DFT results

compound; symmetry; system; method; ionization potential [eV]; measured
wurtzite InAs; P63mc; (10-10) surface, 3.7 Å film; PBEsol+D3; 4.97; InAs (F-43m): ionisation energy = 5.42 eV